First-principles data

Within r²SCAN + spin-orbit coupling, CaFeInO$_4$ (No. 63) is found to have a Fe orbital magnetic moment (spin quantization axis along [0 1 0.03]) of 0.016 μ_B and a Fe orbital magnetic moment (spin quantization axis along a) of 0.014 μ_B. CoIrGaAl (No. 216) was studied in r²SCAN + spin-orbit coupling, where its orbital magnetic moment of cobalt with spins along c equals 0.002 μ_B, its orbital magnetic moment of iridium with spins along c equals 0.008 μ_B, its Co orbital magnetic moment (spin quantization axis along a) equals 0.038 μ_B and its Ir orbital magnetic moment (spin quantization axis along a) equals 0.011 μ_B. Mn$_3$FeIr$_{12}$ (No. 123) was studied in r²SCAN + spin-orbit coupling, where its orbital magnetic moment of iron with spins along c equals 0.102 μ_B and its orbital magnetic moment of iron with spins along [110] equals 0.103 μ_B. Within r²SCAN + spin-orbit coupling, Hf2Co3Zn (R-3m) is found to have an orbital magnetic moment of hafnium with spins along c of -0.018 μ_B, an orbital magnetic moment of zinc with spins along c of 0.001 μ_B and a Hf orbital magnetic moment (spin quantization axis along a) of -0.042 μ_B.